| compound | symmetry | theory | volume [Å³ per atom] |
|---|---|---|---|
| tetragonal Pd4Au3Al | I4/mmm | r2SCAN | 15.7 |